compound	symmetry	case	theory	result	experiment
W$_{2}$ScCuO$_{8}$	C2/c	-	r²SCAN	ρ$_{calc}$ 7.36 g/cm³; E$_{hull}$ (compound itself excluded from the hull) -3 meV atom⁻¹; cohesion energy 6.29 eV/atom	-
Mn$_{2}$BaP$_{2}$	I4/mmm	-	r²SCAN	ρ$_{calc}$ 4.82 g/cm³; E$_{hull}$ (compound itself excluded from the hull) -229 meV atom⁻¹; cohesion energy 4.11 eV/atom	-
Ta$_{6}$Hf$_{2}$KC$_{4}$Se$_{8}$	P$\bar{3}$m1	-	r²SCAN	ρ$_{calc}$ 7.99 g/cm³; E$_{hull}$ (compound itself excluded from the hull) 52 meV atom⁻¹; cohesion energy 6.38 eV/atom; DOS at E$_{F}$ 0.17 per eV per atom	-
Zn$_{3}$Be$_{4}$PdNi$_{5}$	I4mm	-	r²SCAN	ρ$_{calc}$ 7.79 g/cm³; E$_{hull}$ (compound itself excluded from the hull) 69 meV atom⁻¹; cohesion energy 3.97 eV/atom; DOS at E$_{F}$ 0.37 per eV per atom	-
SnCaF$_{6}$	R$\bar{3}$	-	r²SCAN	ρ$_{calc}$ 3.29 g/cm³; E$_{hull}$ (compound itself excluded from the hull) -90 meV atom⁻¹; cohesion energy 4.62 eV/atom	-
BiY$_{4}$Sb$_{3}$	P6$_{3}$/mmc	-	r²SCAN	ρ$_{calc}$ 6.32 g/cm³; E$_{hull}$ (compound itself excluded from the hull) 12 meV atom⁻¹; cohesion energy 4.62 eV/atom; DOS at E$_{F}$ 0.15 per eV per atom	-
cubic potassium tantalate	-	-	r²SCAN	ρ$_{calc}$ 7.01 g/cm³; E$_{hull}$ (compound itself excluded from the hull) -86 meV atom⁻¹; cohesion energy 6.39 eV/atom	density 6.97 g/cm³ (perovskite)
Mg$_{19}$Ca$_{20}$Ba$_{20}$Si$_{3}$P$_{38}$	Cm	non-spin-polarized	LAK	ρ$_{calc}$ 3.26 g/cm³	-